First-principles data

| formula | space group | case | theory | remark | result |
|---|---|---|---|---|---|
| a-GaZnO (Ga:Zn = 1:1) | - | O atom (bonded to 2 Ga and 1 Zn; 2.69 Å from the defect) at an O vacancy holding one H (charge -1; as H on metal; the missing O was bonded to 3 Ga; nearest metals Ga at 1.8 Å, Ga at 1.9 Å, Ga at 2.3 Å, Zn at 3.1 Å and Zn at 3.2 Å) | r2SCAN | such values missed their lab check; a learned potential made the glass; metals trap two of the electrons, and in HSE06 such forms are almost never as stable as charge +1 | C_Q(¹⁷O) 3.33 MHz; EFG asymmetry parameter η 0.26 |
| wurtzite GaN with Zn on 4.17% of the cation sites and O on 4.17% of the anion sites | - | σ = 0, Ga46Zn2N46O2 SQS (one configuration), homogeneous P reversal, wurtzite → h-BN-like → inverted wurtzite | PBEsol | - | Ps = ΔP/2 along the c axis 131.5 μC/cm² |
| the reaction CH3CHCH* → CH3CCH* + H* on Mo(110) | - | - | optB88-vdW//rev-vdW-DF2 | the same calculation in rev-vdW-DF2 missed its lab check; no saddle, as the path falls straight to the products; the top lies below the separated reactants or products | energy barrier of the proposed pathway from the adsorbed reactant -0.01 eV |
| diamond cubic Si | No. 227 | Au–F defect pair (Au_Si–F_i), +1 charge state, S = 1/2, symmetry close to Cs | r2SCAN on HSE06 geometries | - | net unpaired spin on all gold atoms combined 0.11 electrons; net unpaired spin on all fluorine atoms combined 0.01 electrons; net unpaired spin on all silicon atoms combined 0.87 electrons |
| amorphous phase of In-Ga-Zn-O with 1:1:2 cation stoichiometry | - | O atom (bonded to 2 In and 2 Zn; 3.40 Å from the defect) at an O vacancy holding one H (charge -1; as H on metal; the missing O was bonded to 3 In and 1 Zn; nearest metals Zn at 1.9 Å, In at 2.2 Å, In at 2.6 Å, In at 3.1 Å and Zn at 3.7 Å) | r2SCAN | such values missed their lab check; a learned potential made the glass; metals trap two of the electrons, and in HSE06 such forms are almost never as stable as charge +1; includes a lasting rearrangement of the glass; the sign means little, as η is near 1 | C_Q(¹⁷O) -1.56 MHz; EFG asymmetry parameter η 0.96 |
| gas-phase reaction Sb(NHtBu)3 → Sb(NH2)(NHtBu)2 + Me2C=CH2 | - | - | CCSD(T)//PBE0-D3(BJ) | not checked against measurements | single-step enthalpy barrier at 298 K 273.7 kJ/mol |
| free-standing HfO2 slab (parent phase: polar orthorhombic Pca21, orientation: (001), cation layers: 3) | - | polar axis along c, 1×2 supercell, 1 O²⁻ transferred from the negative to the positive surface per 52 Å² | r2SCAN+rVV10 | not checked against measurements; it may have no barrier to the lower form; only metastable; the k-mesh can miss a band edge | ionisation energy of the positively polarised face 7.99 eV; ionisation potential at the negatively polarised face 7.22 eV; E_vac − E_CBM at the positive polar face 4.33 eV; Eea (negatively polarised face) 3.56 eV; computed band gap Eg (counting any surface states) 3.7 eV |
| surface reaction RuH2(PF3)4(ads) → RuH2(PF3)3(ads) + PF3(ads) on CO-covered Ru(0001) (5.7 CO per nm²) | - | surface cell area 1.59 nm² | harmonic transition-state theory on optB88-vdW//rev-vdW-DF2 | the same calculation in rev-vdW-DF2 missed its lab check on clean surfaces' barriers; further bonds break past the saddle | lg(k_rev/s⁻¹) at 300 °C, site-normalised, unit coverages -4.7; log10 γ (reaction probability per gas-phase collision with the surface, no blocking by the layer, 300 °C) 0.0 |
| gaseous NiO2 | - | name: nickel dioxide | B2GP-PLYP-D3(BJ)//ωB97X-D3(BJ) | this method's mean absolute error is over its lab check's limit; a ground state's spin is unsure | adiabatic ionization energy 10.15 eV |
| wurtzite LiI, 180° domain wall, (31-40) wall plane | - | kinked IDB*, kink spacing 3½ cells, migrating by kink motion | PBEsol | not checked against measurements | domain wall formation energy (DWE) 25.6 mJ/m²; DW migration barrier (whole wall, one step) 14.6 mJ/m²; polarisation change across the domain wall 44.6 μC/cm² |
| OH-covered am-InGaZnO4 in a rearranged geometry, with 6.9 × 10¹⁴ OH/cm² replaced by F | - | removal of one surface atom as ZnF2(g), 1.16 nm² surface cell | HSE06//r2SCAN+rVV10 | not checked against measurements; an upper bound; one patch of a glass that a learned potential made | lowest-energy removal cost among the sites examined, any ligands taken off the surface 3.37 eV |
| amorphous In-Ga-Zn oxide (In:Ga:Zn = 1:3:6) | - | O atom (bonded to 1 Ga and 2 Zn; 3.26 Å from the defect) at interstitial H (charge -1; as a hydroxyl; nearest metals Ga at 2.3 Å, Zn at 2.4 Å, Zn at 2.5 Å, Zn at 2.6 Å and Zn at 2.6 Å) | r2SCAN | such values missed their lab check; a learned potential made the glass; metals trap two of the electrons, and in HSE06 such forms are almost never as stable as charge +1; includes a lasting rearrangement of the glass; the sign means little, as η is near 1 | C_Q(¹⁷O) -4.05 MHz; EFG asymmetry parameter η 0.98 |
| baddeleyite (ZrO2) | - | C-on-O substitution, charge +2, spin 1, on the O site with 3 Zr at a mean 2.09 Å, about C1 symmetry, nucleus: Zr with 6 O at 2.09 to 2.26 Å and 1 C at 2.37 Å, 2.37 Å from the atom with the most spin | HSE06 | this charge is never the stable one; the ground state is unsure | f-electron spin density integrated over the atomic PAW sphere 0.002 electrons |
| Ru ad-cluster of 6 atoms on W(110) | - | lowest-energy isomer identified, without surface reaction | RPBE | the same calculation in r2SCAN+rVV10 missed its lab check | energy gain per atom on clustering of isolated adatoms (positive if clustering is favourable) 0.00 eV; binding energy of one atom to the rest of the adsorbed cluster, relative to an isolated adatom (positive if bound) -0.06 eV; energy per metal atom referenced to the bulk phase of the metal -0.15 eV; energy released per atom on forming the adsorbed cluster from free gas-phase atoms (positive if exothermic) 6.13 eV; dissociation energy into adsorbed 4-atom and 2-atom clusters 0.10 eV; dissociation energy into adsorbed 3-atom and 3-atom clusters 0.05 eV |
| the gas-phase ligand exchange AlH(CH3)2 + Zn(C2H5)2 → AlH(C2H5)(CH3) + Zn(C2H5)(CH3) | - | - | transition-state theory with Eckart tunneling on PW6B95-D3(BJ)//ωB97X-D3(BJ) | not checked against measurements; part of the path wasn't followed, so the barrier may be higher; overstated, as the saddle lies below the reactants; another path may be far faster | log₁₀ of the rate coefficient in cm³ molecule⁻¹ s⁻¹ at 100 °C in the high-pressure limit -9.9; log₁₀ of the rate coefficient in cm³ molecule⁻¹ s⁻¹ at 200 °C in the high-pressure limit -10.9; log₁₀ of the rate coefficient in cm³ molecule⁻¹ s⁻¹ at 300 °C in the high-pressure limit -11.6; log₁₀ of the rate coefficient in cm³ molecule⁻¹ s⁻¹ at 400 °C in the high-pressure limit -12.1 |
| ZrSiO4 | No. 141 | P-on-Si substitution, charge state +1 | r2SCAN | such values missed their lab check, which had only other elements | Zr 3d binding-energy shift from the defect-free crystal in the initial-state approximation (average of 2 atoms 3.0 Å from the defect center) 0.43 eV; Zr 3d binding-energy shift from the defect-free crystal in the initial-state approximation (average of 2 atoms 3.7 Å from the defect center) 0.39 eV |
| aqueous conversion of [Sn(CH3N5)(OH)(H2O)2]⁺ (distorted seesaw, singlet, ligand bound by 1 ring N, protonated at ring N) to [Sn(CH2N5)(H2O)4]⁺ (square pyramidal, singlet, ligand bound by 1 ring N) | - | balanced by liquid water; ligand, in any protonation state: 5-aminotetrazolate | PBE0-D3(BJ)/SMD//B3LYP-D4 with no outer waters | not checked against measurements | standard free energy change ΔG° at 25 °C 32.5 kJ/mol |
| surface dissociation step CH3CHCH2* + * → CH2CHCH2* + H* on Co/Si-terminated CoSi(100) | - | - | harmonic transition-state theory on RPBE//rev-vdW-DF2 | - | log10(kf/s⁻¹) at 200 °C 5.4; log10(kf/s⁻¹) at 300 °C 6.5; log10(kf/s⁻¹) at 400 °C 7.4; lg(k_rev/s⁻¹) at 300 °C, site-normalised, unit coverages 8.4; log₁₀ of the surface reaction probability per collision from the gas phase at 300 °C -7.1 |
| an adatom of H on free-standing monolayer arsenene (buckled honeycomb) | - | - | dielectric-dependent range-separated hybrid r2SCAN | - | q at EF = E_VBM + Eg/2 0.00 e; most positive stable charge state 1 e; minimum stable defect charge q_min -1 e |
| Ru(0001)/a-RuO2/Ru(0001) sandwich with a roughly 7 Å melt-quenched RuO2 layer between hcp Ru electrodes | - | lowest-energy structure of 3 small-cell samples, stack written from bottom to top, close-packed directions parallel | PBEsol + Landauer transport | the same calculation in r2SCAN missed its lab check on sharp joins of pure metals; a learned potential made the glass; the film has reacted with the leads; its magnetic state is unsure | spin-up specific resistance 4.75 fΩ m²; AR_↓ 4.71 fΩ m² |
| amorphous SiO2 surface bearing 4.1 OH groups per nm² | - | reaction O-H* + SiH3(NSi2H6) → O-SiH3* + disilazane (first ligand exchange), 1.45 nm² surface cell | transition-state theory on ωB97M-V//r2SCAN+rVV10 | r2SCAN+rVV10 missed its lab check on barriers; one patch of a glass that a learned potential made | common logarithm of the rate constant in s⁻¹ for the adsorbed reactant to cross the barrier at 300 °C 6.0; common logarithm of the rate constant in s⁻¹ for the adsorbed reactant to cross the barrier at 400 °C 6.7 |
| monoclinic HfO2 (P21/c) alloyed with In and Ta at 3.12% and 3.12% of the metal sites, respectively | - | fully relaxed Hf30InTaO64 supercell, one special quasi-random structure | HSE06 | not checked against measurements | ε∞ (mean) 4.29 |
| (11-23)/(11-23) symmetric tilt interface with common [1-100] axis between two grains of hcp Re | - | - | RPBE | the same calculation in r2SCAN missed its lab check | grain boundary energy 1.427 J/m² |
| first transition state for In-N bond cleavage by HF with H3O⁺ in the InN cluster model In(OH)2(H2O)-NHIn(OH)2(H2O) in water | - | 3 further explicit waters, etchant at 1 mol/L, its parts already together, a path on which the metal first binds the new group; at this point: In-F forms | B3LYP-D4/C-PCM | - | distance between the central In and the leaving N 2.203 angstrom; unsigned wavenumber of the imaginary mode 92 cm⁻¹; r(In–F, forming) 2.845 angstrom; angle θ between the incipient bond and the bond to the leaving group (LG) 82 ° |